Relaxed structures from a DFT study of an O vacancy near the interface of amorphous La2O3 on amorphous HfO2

They can include metastable forms and reference structures, such as a clean host or a free molecule. Learned potentials proposed many of the starting structures, and made any amorphous part.

A periodic cell (Hf80La72O267, charge -1, net moment 1 μB), relaxed in HSE06:
419
Lattice="11 11 0 -11 11 0 0 0 24.8596" pbc="T T T"
La -9.035 9.239 0.071
La 1.942 9.166 0.083
La 1.193 4.701 0.298
O 4.425 6.167 0.299
Hf -1.366 7.106 0.337
O 4.451 17.166 0.312
Hf -1.382 18.129 0.314
O -2.715 13.204 0.373
O 8.276 13.181 0.363
La 1.152 15.751 0.464
O 0.564 7.353 0.844
O 0.513 18.511 0.814
La -3.402 10.55 0.919
La 7.585 10.532 0.9
O 0.71 10.831 0.885
O -10.276 10.896 0.881
La 4.414 12.935 1.099
La -6.61 12.953 1.107
O 0.304 3.049 1.494
La -3.448 4.334 1.523
O -2.131 8.524 1.455
O 0.308 13.962 1.533
La -3.447 15.374 1.494
O -2.191 19.502 1.457
O -5.086 8.584 1.57
O 5.887 8.6 1.554
O -1.472 16.582 1.631
O -1.551 5.642 1.736
O -8.141 8.601 2.031
O 2.859 8.579 2.031
O -4.994 11.597 2.262
O 6.018 11.588 2.259
O 4.014 14.723 2.45
O -7.182 14.768 2.405
La 4.046 16.96 2.826
La 4.022 5.997 2.868
La 0.766 0.767 2.997
La 0.766 11.766 2.987
O -4.636 16.75 3.049
O 1.498 16.674 3.016
O -4.617 5.732 3.067
La -6.446 9.766 3.197
La 4.552 9.767 3.192
O -7.744 11.809 3.184
O 3.248 11.803 3.211
La 0.781 18.893 3.211
La 0.749 7.94 3.265
La -3.286 7.686 3.41
La 7.7 7.702 3.442
O -1.513 11.215 3.458
O 9.504 11.173 3.454
O -2.87 3.464 3.576
O 1.552 5.855 3.648
O -2.876 14.488 3.557
La -0.426 15.184 3.636
La -0.389 4.257 3.677
La 7.547 12.219 4.037
La -3.48 12.252 4.037
O -9.907 9.947 4.446
O -1.213 18.782 4.438
O 0.979 2.57 4.533
O -1.261 7.835 4.479
O -4.372 9.412 4.483
O 6.624 9.438 4.47
O 1.06 9.958 4.455
La -7.537 13.766 4.548
O 1.001 13.554 4.555
La 3.475 13.773 4.558
O 3.94 8.117 4.898
O -7.071 8.205 4.974
O 4.236 4.944 5.057
O 4.176 15.997 5.056
La -4.457 4.536 5.3
O -5.242 13.291 5.292
O 5.772 13.294 5.282
La -4.462 15.555 5.326
La 9.886 10.036 5.651
La -1.16 10.074 5.658
O -3.692 6.679 5.797
O -0.867 15.393 5.838
O -3.674 17.71 5.78
O -0.92 4.378 5.863
La 2.628 10.598 6.145
La -8.345 10.502 6.184
O -2.623 11.847 6.192
O 8.435 11.822 6.19
La 2.625 6.473 6.348
La 5.69 8.342 6.469
La -5.237 8.356 6.48
La 2.726 17.491 6.522
O 0.636 7.553 6.629
O 0.692 18.523 6.596
La -1.419 6.542 6.658
La -1.395 17.52 6.651
O -8.193 12.953 6.759
O 2.82 12.975 6.787
La 0.493 2.676 6.922
La 0.501 13.706 6.948
O 5.055 10.581 7.017
O -5.901 10.532 7.108
O -10.417 10.845 7.131
O 0.539 10.919 7.116
La 6.583 12.284 7.438
La -4.41 12.322 7.483
O -1.91 8.797 7.643
O 1.722 4.554 7.652
O -7.941 8.763 7.75
O 2.976 8.909 7.677
O 1.73 15.558 7.72
O -1.818 19.765 7.66
O 6.497 14.62 7.836
O -4.58 14.716 7.813
O 4.279 5.941 7.888
O 4.362 16.829 8.001
La -7.092 14.564 8.229
La 3.915 14.496 8.317
La 0.659 8.951 8.491
La 0.642 19.886 8.52
O -1.376 5.826 8.948
O 5.811 8.364 8.936
O -1.389 16.751 8.929
O -5.111 8.152 9.112
O 0.333 2.427 9.33
La -6.631 10.027 9.325
La 4.314 10.133 9.272
O 0.359 13.413 9.393
O -6.532 12.414 9.505
O 4.622 12.459 9.496
La -3.338 4.771 9.554
O -3.725 11.115 9.556
O 7.407 11.225 9.552
La -3.322 15.731 9.558
La 7.991 8.918 9.652
La -2.969 8.958 9.688
La 0.734 5.088 9.859
La 0.667 15.993 9.936
La 4.24 6.747 9.973
O 1.839 7.172 9.961
O -8.899 10.359 9.986
O 2.089 10.408 10.008
O 1.798 18.128 9.977
La 4.085 17.679 10.051
La 9.666 11.921 10.224
La -1.328 11.973 10.216
O 2.86 3.938 10.332
O -0.764 9.662 10.333
O 2.859 14.935 10.404
O -0.765 20.576 10.375
O -2.465 3.01 10.57
La -8.904 12.514 10.603
La 2.041 12.497 10.781
O -5.108 15.051 11.12
O 5.824 15.176 11.13
La -4.903 12.712 11.297
La 6.262 12.83 11.284
O -7.039 8.624 11.591
O 3.98 8.617 11.563
La 1.414 8.831 11.718
La 1.368 19.853 11.744
O -3.031 5.796 11.839
O -2.653 12.17 12.131
O -2.734 16.295 12.149
O 0.079 1.418 12.185
O 0.056 12.382 12.209
O 4.411 5.883 12.31
O -0.158 7.159 12.338
O 7.581 9.327 12.271
O -3.324 9.492 12.324
O 8.4 12.003 12.283
O -7.225 12.627 12.349
O 3.835 12.65 12.343
O -0.134 18.11 12.332
O 0.951 4.694 12.364
O 1.007 15.673 12.428
O 4.427 16.931 12.376
La 3.151 3.927 12.729
La -1.472 3.227 12.846
Hf -4.628 5.144 12.846
La 3.207 14.921 12.775
Hf -4.622 16.04 12.826
La -1.502 14.296 12.962
La -2.295 18.457 12.99
La -2.286 7.637 13.102
O 2.005 10.722 13.2
Hf 4.291 7.677 13.303
O -9.035 10.652 13.264
O 7.16 14.258 13.326
Hf -6.734 7.735 13.358
O -3.889 14.168 13.38
O 2.283 7.468 13.539
O 6.289 7.085 13.638
Hf 7.875 10.711 13.603
Hf -2.985 10.942 13.614
O -5.017 11.688 13.598
O 5.981 11.708 13.576
O 2.268 18.492 13.574
O -4.731 7.187 13.672
Hf 0.769 6.175 13.781
Hf 0.796 17.161 13.802
Hf -7.221 11.372 13.985
Hf 3.849 11.371 13.959
Hf 0.337 0.607 14.073
O -1.154 9.886 14.122
O 9.806 9.946 14.11
Hf 0.373 11.58 14.1
O 4.421 9.435 14.402
O -6.603 9.465 14.458
O -5.803 15.346 14.46
O 5.245 15.371 14.493
O 1.496 2.2 14.561
O -1.432 12.519 14.557
O 1.342 13.249 14.625
O -1.24 1.771 14.658
O -0.396 4.568 14.672
O -0.391 15.58 14.724
O 2.385 5.003 14.848
O -3.078 5.829 14.863
O 2.412 16.013 14.88
O -3.082 16.805 14.939
O -0.664 7.247 15.011
Hf -4.744 13.355 14.993
Hf 6.296 13.396 14.958
O -0.674 18.264 14.993
O -6.795 12.941 15.101
O 4.201 12.979 15.051
O 4.49 7.053 15.449
O 7.642 8.969 15.392
O -6.51 7.059 15.482
O -3.329 8.931 15.462
O 7.55 11.74 15.611
Hf 6.574 7.103 15.737
O -3.507 11.702 15.66
Hf -4.419 7.107 15.756
Hf 1.128 3.629 15.853
O 2.747 10.864 15.904
Hf 1.136 14.686 15.949
O -8.247 10.863 15.954
Hf -1.267 19.971 16.029
O -2.965 3.292 16.063
Hf 4.118 4.867 16.106
Hf -1.256 8.941 16.06
O -2.968 14.215 16.071
Hf 4.137 15.879 16.124
Hf -1.557 5.448 16.151
O -0.001 10.985 16.169
Hf -1.528 16.541 16.169
O -0.003 21.985 16.154
Hf -7.029 9.113 16.447
Hf 3.967 9.105 16.392
O 5.159 11.039 16.481
O -5.848 11.018 16.574
Hf -1.73 12.447 16.666
Hf 9.304 12.463 16.661
O 2.88 3.416 16.841
O 0.425 5.655 16.871
O -5.572 14.034 16.891
O 5.451 14.003 16.86
O 2.916 14.419 16.862
O 0.463 16.675 16.879
Hf 6.849 10.256 17.036
O -2.252 7.19 17.066
Hf -4.145 10.224 17.067
O -2.254 18.261 17.063
O -0.278 2.921 17.159
O -5.056 5.559 17.219
O -5.222 8.429 17.239
O 2.251 8.376 17.166
O 5.779 8.456 17.197
Hf -7.232 12.519 17.188
Hf 3.777 12.518 17.159
O -0.303 13.894 17.16
O -5.07 16.572 17.197
O 2.248 19.369 17.205
O -2.149 10.437 17.439
O 8.839 10.434 17.418
Hf 1.463 10.338 17.544
O 3.356 6.032 17.62
Hf -9.548 10.341 17.551
O 3.371 17.034 17.642
O -0.133 8.94 17.743
O -0.144 19.955 17.723
Hf -3.879 14.665 17.841
Hf 7.108 14.658 17.851
O -2.241 4.881 18.032
O 1.858 12.369 18.041
O -2.243 15.919 18.012
O -9.147 12.364 18.056
O -3.093 12.811 18.22
O 7.899 12.812 18.199
Hf 1.44 6.576 18.288
O -7.514 10.297 18.301
O 3.508 10.318 18.251
Hf 1.462 17.608 18.313
O 1.436 4.522 19.02
Hf -6.149 6.246 18.98
Hf 4.838 6.244 18.96
O -4.733 10.299 19.016
O 6.256 10.311 18.98
O 1.436 15.51 19.014
O -0.875 1.054 19.09
Hf 0.587 2.642 19.147
O -0.873 12.05 19.139
O 4.622 12.69 19.14
Hf -2.101 6.522 19.177
O -2.52 8.506 19.237
O -6.38 12.683 19.16
Hf 0.584 13.631 19.166
Hf -2.104 17.533 19.199
O 8.483 8.51 19.253
Hf -1.134 10.01 19.33
Hf 9.861 10.012 19.317
O -0.138 6.943 19.642
O -10.072 10.298 19.57
O 0.942 10.301 19.566
O -4.149 17.522 19.62
O -0.132 17.959 19.642
O -4.138 6.512 19.655
O 4.456 4.558 19.842
Hf 4.478 10.798 19.937
O -3.963 14.428 19.851
O 7.028 14.419 19.86
O 4.452 15.557 19.854
Hf -6.514 10.788 19.958
O 2.73 6.636 20.083
O -6.203 7.931 20.1
O 4.784 7.935 20.077
Hf 6.678 8.625 20.147
O 2.729 17.644 20.088
Hf -4.303 8.619 20.178
O -1.05 3.291 20.305
Hf 8.443 12.86 20.338
O -1.047 14.301 20.32
Hf -2.546 12.864 20.354
O 1.727 2.617 20.841
Hf 2.44 4.678 20.832
O -2.495 10.756 20.803
O 8.501 10.77 20.781
Hf -5.724 13.849 20.791
Hf 5.26 13.843 20.8
Hf 2.438 15.679 20.834
O 1.719 13.619 20.852
O -0.643 9.112 21.248
O -7.838 9.65 21.162
O 3.167 9.65 21.151
O -1.926 5.863 21.285
O -1.928 16.88 21.283
O -0.653 20.122 21.253
O -5.255 9.949 21.427
O 5.745 9.965 21.399
O 0.652 5.212 21.515
Hf -9.768 9.946 21.475
Hf 1.24 9.947 21.474
O 0.65 16.215 21.506
O -4.275 12.695 21.642
O 6.719 12.69 21.639
O -6.863 12.057 21.67
O 4.128 12.061 21.65
Hf 3.613 7.644 21.836
O -3.408 7.952 21.826
O 7.55 7.956 21.802
Hf -0.182 7.021 21.935
Hf -7.376 7.654 21.854
Hf -0.175 18.024 21.945
O -7.26 14.501 22.032
O 3.723 14.496 22.05
Hf -0.888 4.036 22.262
Hf -0.866 15.04 22.291
O -4.878 15.248 22.311
O 6.102 15.243 22.309
O -1.903 2.194 22.41
O 1.547 8.119 22.416
O -1.898 13.203 22.424
O 1.543 19.13 22.434
Hf -3.647 5.938 22.488
Hf 8.565 9.578 22.528
Hf -3.642 16.953 22.493
O 2.996 5.843 22.589
Hf -2.403 9.575 22.551
O 3.011 16.852 22.577
O -5.609 6.701 22.699
O 5.376 6.689 22.688
O -9.892 11.434 22.698
O 1.098 11.437 22.692
Hf -8.512 13.018 22.819
Hf 2.462 13.039 22.846
Hf -5.987 10.723 23.138
Hf 4.99 10.722 23.115
O -1.332 19.066 23.345
O 0.647 3.125 23.366
O -2.61 4.393 23.393
O -1.255 8.104 23.386
O 0.646 14.123 23.389
O -2.596 15.411 23.406
Hf -3.724 13.582 23.5
Hf 7.262 13.576 23.491
Hf 4.511 4.774 23.621
O 4.101 8.83 23.645
Hf 4.493 15.767 23.639
O -0.406 5.738 23.66
O -6.88 8.83 23.659
O -0.368 16.759 23.67
O -4.291 9.448 23.849
O 6.692 9.444 23.828
O 9.089 10.72 23.979
O -1.928 10.75 23.989
O -7.62 11.589 24.14
O 3.369 11.606 24.125
O -4.927 11.997 24.209
O 6.06 11.984 24.196
O 3.075 3.4 24.381
O -3.56 6.634 24.434
O 3.06 14.435 24.427
O -3.593 17.629 24.442
La -0.535 1.453 24.578
Hf -5.3 7.751 24.643
Hf 5.671 7.752 24.641
La -0.52 12.445 24.589
O -5.139 14.635 24.776
O 5.865 14.624 24.767

A periodic cell (Hf80La72O267, charge -2), relaxed in HSE06:
419
Lattice="11 11 0 -11 11 0 0 0 24.8596" pbc="T T T"
La -9.055 9.146 0.11
La 1.941 9.252 0.05
O 4.454 6.17 0.318
Hf -1.39 7.12 0.308
La 1.212 15.706 0.289
O 4.424 17.163 0.299
O -2.727 13.207 0.371
O 8.281 13.185 0.364
Hf -1.368 18.114 0.351
La 1.136 4.759 0.487
O 0.502 7.517 0.811
La -3.386 10.529 0.937
La 7.568 10.561 0.886
O -10.285 10.814 0.892
O 0.721 10.925 0.863
O 0.558 18.346 0.884
La -6.577 12.931 1.114
La 4.379 12.965 1.094
O -2.151 19.55 1.428
O 0.302 2.942 1.542
La -3.42 4.34 1.485
O -2.2 8.481 1.467
O 5.902 8.615 1.544
O 0.299 14.074 1.487
La -3.508 15.371 1.548
O -1.452 5.56 1.617
O -5.117 8.568 1.584
O -1.607 16.673 1.76
O 2.833 8.633 2.005
O -8.126 8.556 2.058
O 5.981 11.62 2.24
O -4.972 11.564 2.276
O 3.752 14.78 2.382
O -6.854 14.717 2.488
O 1.502 5.637 2.949
La 4.052 5.976 2.867
La 4.03 16.994 2.856
O -4.629 5.709 3.041
La -10.203 11.764 2.997
La 0.724 11.776 2.981
O -4.625 16.787 3.079
La 0.772 7.873 3.197
La -6.441 9.76 3.224
La 4.539 9.777 3.163
O -7.726 11.821 3.163
O 3.217 11.802 3.235
La 0.798 18.945 3.338
La -3.315 7.673 3.448
O -1.559 11.176 3.384
La -3.27 18.715 3.401
O -2.862 3.452 3.548
O 9.534 11.227 3.505
La -0.427 4.156 3.647
O -2.889 14.502 3.591
La -0.409 15.274 3.672
O 1.57 16.85 3.707
La 7.523 12.194 4.037
La -3.475 12.277 4.037
O -1.223 7.749 4.424
O 6.651 9.495 4.432
O 1.022 9.93 4.393
O 1.027 2.561 4.549
O -4.4 9.369 4.505
O -9.873 9.982 4.495
O 0.938 13.565 4.535
La 3.43 13.795 4.538
O -1.248 18.869 4.473
La -7.501 13.759 4.572
O 3.965 8.117 4.863
O -7.092 8.153 4.958
O 4.253 15.955 5.034
O 4.166 4.988 5.091
O 5.75 13.294 5.249
La -4.445 4.516 5.3
O -5.234 13.29 5.316
La -4.476 15.57 5.363
La -1.169 10.037 5.613
La 9.884 10.082 5.693
O -3.681 6.668 5.807
O -0.932 15.402 5.846
O -3.683 17.728 5.766
O -0.875 4.364 5.853
La 2.602 10.603 6.086
La -8.337 10.526 6.238
O -2.591 11.827 6.162
O 8.383 11.833 6.206
La 5.756 8.43 6.409
La 2.614 17.43 6.36
La -5.316 8.273 6.524
La -1.387 6.508 6.648
La 2.75 6.534 6.554
O 0.681 7.492 6.588
O 0.656 18.585 6.581
O 2.777 12.984 6.743
La -1.422 17.559 6.659
O -8.155 12.948 6.796
La 0.446 13.696 6.935
La 0.543 2.699 6.954
O 5.014 10.621 6.972
O -5.876 10.494 7.119
O 0.526 10.902 7.055
O -10.419 10.876 7.169
La 6.546 12.308 7.445
La -4.39 12.29 7.482
O -1.835 8.775 7.625
O 2.973 8.898 7.615
O 1.773 4.566 7.706
O 1.686 15.551 7.668
O -1.862 19.787 7.657
O -7.946 8.785 7.767
O 6.469 14.642 7.824
O -4.54 14.684 7.804
O 4.289 16.875 7.904
O 4.376 5.869 8.007
La -7.056 14.523 8.319
La 3.878 14.528 8.26
La 0.642 8.94 8.46
La 0.646 19.884 8.534
O -1.361 5.812 8.943
O 5.822 8.424 8.87
O -1.377 16.787 8.927
O -5.109 8.127 9.102
La 4.283 10.133 9.227
O 0.305 2.391 9.329
La -6.633 10.025 9.352
O 0.378 13.408 9.379
O -3.615 11.111 9.52
O -6.446 12.385 9.491
O 4.53 12.47 9.485
La -3.324 15.773 9.546
La -3.324 4.768 9.556
O 7.337 11.271 9.564
La -2.947 8.938 9.661
La 7.968 8.907 9.68
La 0.779 5.129 9.896
O 1.829 7.197 9.915
La 0.645 15.996 9.925
O -8.894 10.348 9.997
O 2.065 10.412 9.969
La 4.037 17.677 9.986
O 1.761 18.133 9.981
La 4.478 6.746 10.06
La -1.302 11.949 10.228
La 9.632 11.914 10.206
O -0.763 9.609 10.321
O 2.819 3.828 10.381
O 2.872 15.002 10.356
O -0.765 20.581 10.385
O -2.471 3.008 10.562
La -8.958 12.496 10.656
La 2.076 12.506 10.738
O -5.187 15.039 11.095
O 5.832 15.162 11.124
La -4.862 12.728 11.302
La 6.245 12.82 11.279
O -7.048 8.616 11.574
O 3.996 8.623 11.568
La 1.435 8.806 11.685
O -3.013 5.766 11.842
La 1.347 19.855 11.753
O -2.634 12.117 12.141
O 0.067 1.417 12.19
O 0.078 12.362 12.191
O -2.667 16.216 12.233
O 4.361 5.885 12.349
O -0.143 7.143 12.329
O 7.572 9.369 12.28
O -3.33 9.457 12.313
O 8.394 12.021 12.278
O -7.219 12.596 12.344
O 3.831 12.663 12.345
O 4.431 16.929 12.34
O -0.149 18.113 12.329
O 0.974 4.699 12.38
O 1.003 15.668 12.406
La 3.204 14.941 12.744
La -1.476 3.228 12.839
La 3.17 3.896 12.757
Hf -4.63 5.136 12.833
Hf -4.624 16.066 12.758
La -1.534 14.275 12.949
La -2.35 18.434 12.916
La -2.272 7.618 13.09
O 2.016 10.704 13.2
Hf -6.738 7.722 13.332
Hf 4.292 7.686 13.321
O -9.039 10.662 13.261
O -3.931 14.14 13.331
O 7.16 14.259 13.328
O 2.28 7.495 13.556
Hf 7.89 10.732 13.61
Hf -2.998 10.903 13.614
O -5.021 11.66 13.597
O 5.979 11.719 13.583
O 2.265 18.472 13.557
O 6.281 7.089 13.677
O -4.734 7.175 13.659
Hf 0.787 6.177 13.788
Hf 0.778 17.155 13.783
Hf -7.206 11.359 13.976
Hf 3.843 11.372 13.958
Hf 0.339 0.614 14.087
O -1.158 9.867 14.115
O 9.817 9.959 14.117
Hf 0.373 11.562 14.075
O -6.613 9.444 14.45
O 4.431 9.446 14.416
O -5.794 15.358 14.454
O 5.236 15.369 14.481
O 1.481 2.22 14.566
O -1.434 12.497 14.552
O 1.34 13.224 14.621
O -1.258 1.763 14.652
O -0.395 4.569 14.675
O -0.388 15.575 14.72
O 2.389 5.014 14.861
O -3.078 5.83 14.863
O 2.411 15.997 14.864
O -0.662 7.242 15.009
Hf -4.745 13.359 14.97
Hf 6.291 13.396 14.956
O -3.078 16.814 14.971
O -0.655 18.268 15.005
O -6.798 12.938 15.087
O 4.199 12.974 15.059
O 7.649 8.976 15.413
O -6.515 7.047 15.472
O 4.483 7.062 15.469
O -3.334 8.927 15.455
O 7.543 11.747 15.624
Hf -4.427 7.101 15.742
Hf 6.578 7.106 15.744
O -3.516 11.689 15.656
Hf 1.131 3.645 15.869
O 2.754 10.864 15.91
Hf 1.132 14.672 15.929
O -8.252 10.858 15.953
O -2.978 14.192 16.046
Hf -1.263 19.97 16.023
O -2.962 3.299 16.064
Hf 4.131 4.871 16.102
Hf -1.557 5.449 16.149
Hf -1.256 8.933 16.055
Hf 4.129 15.874 16.114
O 0.001 0.005 16.163
O -0.001 10.968 16.158
Hf -1.508 16.566 16.16
Hf -7.035 9.106 16.44
Hf 3.975 9.103 16.4
O 5.163 11.04 16.502
O -5.855 11.006 16.564
Hf -1.733 12.435 16.636
Hf 9.305 12.468 16.66
O 2.891 3.417 16.84
O 0.426 5.654 16.876
O -5.569 14.03 16.882
O 5.449 14.007 16.861
O 2.906 14.416 16.86
O 0.481 16.663 16.882
Hf 6.856 10.257 17.044
O -2.248 7.191 17.065
Hf -4.149 10.219 17.06
O -2.226 18.276 17.082
O -0.277 2.922 17.167
O -5.055 5.559 17.208
O -5.227 8.421 17.235
O 2.251 8.372 17.167
O 5.783 8.457 17.212
Hf -7.23 12.521 17.182
Hf 3.774 12.515 17.157
O -0.299 13.873 17.155
O -5.069 16.57 17.211
O 2.247 19.366 17.209
O -2.151 10.44 17.437
O 8.846 10.445 17.426
Hf 1.461 10.329 17.536
O 3.359 6.028 17.63
Hf -9.544 10.347 17.557
O 3.372 17.03 17.64
O -0.138 8.934 17.74
O -0.14 19.97 17.725
Hf -3.872 14.658 17.823
Hf 7.11 14.662 17.848
O -2.238 4.882 18.034
O 1.855 12.359 18.045
O -2.245 15.923 17.993
O -9.141 12.369 18.062
O -3.07 12.815 18.215
O 7.909 12.822 18.205
Hf 1.445 6.579 18.292
O -7.514 10.295 18.304
O 3.506 10.309 18.258
Hf 1.466 17.605 18.311
O 1.44 4.525 19.024
Hf -6.141 6.248 18.969
Hf 4.84 6.24 18.965
O -4.742 10.304 19.008
O 6.265 10.309 18.993
O 1.435 15.506 19.02
O -0.87 1.06 19.112
O 4.623 12.688 19.142
Hf 0.59 2.648 19.16
Hf -2.098 6.522 19.178
O -2.525 8.504 19.235
O -0.864 12.041 19.186
O -6.383 12.686 19.156
Hf 0.579 13.623 19.155
Hf -2.102 17.537 19.186
O 8.486 8.515 19.264
Hf -1.137 10.003 19.33
Hf 9.866 10.018 19.319
O -4.138 6.514 19.643
O -0.137 6.949 19.645
O -10.067 10.302 19.581
O 0.943 10.282 19.554
O -4.142 17.521 19.642
O -0.133 17.956 19.639
O -3.981 14.42 19.836
O 4.462 15.561 19.845
O 4.443 4.561 19.859
Hf 4.481 10.792 19.933
O 7.035 14.426 19.861
Hf -6.518 10.796 19.959
O 2.726 6.646 20.085
O -6.206 7.928 20.102
O 4.79 7.936 20.075
O 2.727 17.64 20.095
Hf -4.31 8.624 20.169
Hf 6.686 8.624 20.161
O -1.04 3.298 20.325
Hf -2.556 12.86 20.346
Hf 8.457 12.869 20.345
O -1.063 14.315 20.299
Hf 2.44 4.685 20.842
O -2.523 10.748 20.793
O 8.514 10.772 20.797
O 1.719 13.61 20.842
Hf 5.27 13.842 20.785
Hf -5.736 13.852 20.799
Hf 2.435 15.675 20.826
O 1.723 2.629 20.855
O 3.163 9.654 21.145
O -7.834 9.647 21.175
O -1.927 5.872 21.29
O -0.653 9.125 21.252
O -1.926 16.882 21.284
O -0.645 20.114 21.255
O -5.256 9.956 21.428
O 5.739 9.957 21.404
O 0.649 5.215 21.516
Hf -9.762 9.95 21.486
Hf 1.234 9.945 21.463
O 0.652 16.22 21.515
O -4.276 12.705 21.643
O 6.721 12.689 21.636
O -6.866 12.061 21.667
O 4.128 12.059 21.653
Hf 3.617 7.654 21.835
O -3.436 7.953 21.82
O 7.575 7.961 21.817
Hf -0.181 7.023 21.939
Hf -7.384 7.646 21.854
Hf -0.181 18.029 21.944
O 3.736 14.501 22.025
O -7.275 14.498 22.061
Hf -0.864 4.038 22.297
Hf -0.891 15.045 22.255
O 6.122 15.239 22.313
O -4.902 15.26 22.301
O -1.905 2.204 22.419
O 1.543 8.131 22.419
O -1.893 13.197 22.415
O 1.545 19.122 22.436
Hf -3.639 5.944 22.49
Hf -2.438 9.584 22.547
Hf 8.597 9.575 22.536
Hf -3.654 16.951 22.485
O 3.009 5.857 22.578
O 2.995 16.841 22.596
O -5.62 6.684 22.696
O 5.381 6.713 22.69
O -9.904 11.444 22.697
O 1.106 11.431 22.691
Hf 2.482 13.016 22.811
Hf -8.536 13.045 22.855
Hf -6.01 10.724 23.137
Hf 5.004 10.723 23.119
O 0.641 3.118 23.398
O -2.599 4.405 23.415
O -1.312 8.084 23.355
O 0.651 14.134 23.357
O -2.61 15.403 23.376
O -1.269 19.099 23.387
Hf -3.739 13.586 23.502
Hf 7.273 13.577 23.486
Hf 4.486 4.773 23.643
O 4.106 8.838 23.646
Hf 4.514 15.774 23.617
O -0.379 5.761 23.669
O -6.895 8.824 23.666
O -0.4 16.746 23.668
O 6.694 9.458 23.827
O -4.3 9.44 23.855
O -1.912 10.732 23.995
O 9.068 10.751 23.975
O -7.633 11.608 24.134
O 3.377 11.593 24.131
O -4.932 11.985 24.207
O 6.058 12.002 24.194
O 3.058 3.444 24.444
O -3.584 6.625 24.441
O 3.077 14.397 24.371
O -3.577 17.64 24.429
La -0.514 1.43 24.595
Hf 5.684 7.757 24.631
La -0.549 12.48 24.572
Hf -5.317 7.75 24.655
O -5.136 14.629 24.754
O 5.858 14.632 24.782
